When the reaction 1/2 Cl2(g) → Cl(surface) on (10-10)-oriented β-phase Si3N4, starting from a bare surface, with 6.0 adsorbed Cl per square nanometer (1.32 nm² cell) is calculated with r2SCAN+rVV10 (remark: not checked against measurements; a rebuilt layer, which a real surface needn't reach), the average ΔE of reaction over the coverage range from zero to the present coverage is -2.26 eV and the interval-averaged reaction energy (coverage from 4.5/nm² to the current coverage) is -1.17 eV.